Task: estimate the PBEsol result for orthorhombic Pt₅Pd (space group Cmmm, orthorhombic) (+3% shear deformation between [001] and [100]).
Answer: lowest optical phonon frequency at Γ (imaginary shown as negative) 105.8 cm^-1

Q: What does PBEsol give for ZrNbBi (space group I4/mmm)?
A: The lowest optical phonon frequency at Γ (imaginary shown as negative) is 68.39 cm^-1.